{"formula": "N on Si's site with added H near the interface of pseudomorphic Si0.5Ge0.5 on Si(001)", "case": "3.1 Å on the silicon side of interface no. 1", "xc": "r2SCAN meta-GGA", "remark": "one site in one model; this method missed its lab check", "Si-H bond length, charge state 0 [Å]": 1.471, "harmonic Si-H stretch wavenumber, charge state 0 [cm⁻¹]": 2269, "anharmonically corrected Si-H stretching frequency, q = 0 [cm⁻¹]": 2175, "harmonic Si–deuterium stretch wavenumber, q = 0 [cm⁻¹]": 1633, "anharmonic fundamental Si–²H stretch wavenumber, charge state 0 [cm⁻¹]": 1585}